DFT results

| crystal | space group | system | theory | remark | average carrier speed at the Fermi level [×10⁵ m/s] |
|---|---|---|---|---|---|
| Y3Ni4B4C3 | I4/mmm | r2SCAN structure | DFT (PBEsol) | - | 4.12 |
| In4PbBi3 | I4/mcm, no. 140 | r2SCAN structure | hybrid DFT (HSE06) | without dispersion, so weakly bound layers or chains may lie too far apart | 7.50 |
| Nb3Si | I-4, no. 82 | r2SCAN structure | r2SCAN with spin–orbit coupling | - | 1.72 |
| LaNi2Ge2 | I4/mmm, no. 139 | r2SCAN structure | LAK | - | 4.95 |
| Pt2NiGe | Fmmm, no. 69 | r2SCAN structure, axes a < b < c | DFT (r2SCAN) | - | 2.85 |
| Hg | R-3m, no. 166 | r2SCAN structure | LAK | the lattice has imaginary phonons at 295 K in one or more functionals | 13.7 |
| Lu3Pt4 | R-3, no. 148 | r2SCAN structure | DFT (PBEsol) | - | 4.89 |
| Pd5ZnSe | P4/mmm | r2SCAN structure | LAK | - | 5.14 |